La2Lu2Si2O (space group I4/mmm); HSE06 hybrid DFT; electronic density of states near the Fermi level (within about 0.4 eV): 0.609 states/eV per atom
InGaAl2Sb2As2 (space group P2), 1 + 1 superlattice; r2SCAN meta-GGA; electronic density of states near the Fermi level (within about 0.4 eV): 0.334 states/eV per atom
U2CuNiP4 (space group P-4m2), SL with (m, n) = (1, 1); mTASK; electronic density of states near the Fermi level (within about 0.4 eV): 0.806 states/eV per atom; DOS spin polarization near EF: 77.98 %; largest atomic spin magnetic moment: 1.975 Bohr magnetons
Cu2As2SeS (space group P21/c), 2 + 2 superlattice; r2SCAN meta-GGA; electronic density of states near the Fermi level (within about 0.4 eV): 0.096 states/eV per atom
CoAgPtNiAl4 (space group Pmm2), SL with (m, n) = (2, 2); rVV10; electronic density of states near the Fermi level (within about 0.4 eV): 0.421 states/eV per atom
NiZn3 (space group I4/mmm); GGA-PBEsol; electronic density of states near the Fermi level (within about 0.4 eV): 0.301 states/eV per atom
PrFeGe2 (space group Cmcm); mBEEF; electronic density of states near the Fermi level (within about 0.4 eV): 1.149 states/eV per atom; DOS spin polarization near EF: 33.25 %; largest atomic spin magnetic moment: 2.099 Bohr magnetons
Hf2Ta2WRu (space group Pmm2), SL with (m, n) = (2, 2); OFR2; electronic density of states near the Fermi level (within about 0.4 eV): 0.933 states/eV per atom
In2Cu5Ir5 (space group P2/m), SL with (m, n) = (1, 1); MS-PBEl; electronic density of states near the Fermi level (within about 0.4 eV): 1.086 states/eV per atom
LaYPt4Ga4 (space group P4mm), SL with (m, n) = (1, 1); PBEsol+SOC; electronic density of states near the Fermi level (within about 0.4 eV): 0.568 states/eV per atom
TiNbCo2Cu2 (space group P-3m1); BEEF-vdW; electronic density of states near the Fermi level (within about 0.4 eV): 1.029 states/eV per atom
NbVFe (space group Pmmn), 2 + 2 superlattice; v2-sregTM; electronic density of states near the Fermi level (within about 0.4 eV): 0.797 states/eV per atom
PdTeSe (space group P-3m1), SL with (m, n) = (2, 2); r2SCAN+D3(BJ)+SOC; electronic density of states near the Fermi level (within about 0.4 eV): 0.429 states/eV per atom
omega-molybdenum; DFT-LDA; electronic density of states near the Fermi level (within about 0.4 eV): 1.187 states/eV per atom
MoWB (space group P4/mbm), SL with (m, n) = (1, 1); r2SCAN+SOC; electronic density of states near the Fermi level (within about 0.4 eV): 0.540 states/eV per atom
B82-Zr2Al (space group P6_3/mmc); GGA-PBEsol; electronic density of states near the Fermi level (within about 0.4 eV): 0.951 states/eV per atom